Formula	Symmetry	System	Theory	Remark	Result
BaIrGe	P4/nmm	+1.5% biaxial strain in the (001) plane	HSE06 hybrid DFT	doubtful: it relaxed to a cell whose proportions differ from the given one's by over 8%	volume 29.8 Å³ per atom
Ti₃Pt₂Au	P4/mmm	-	DFT (PBEsol)	-	formation energy -0.69 eV per atom
Ga₂AlBAs₄	P-42m	-	HSEsol	-	calculated band gap 1.16 eV
SrPt₃Zn₂	P6/mmm	-	optB88-vdW	-	formation energy -0.85 eV per atom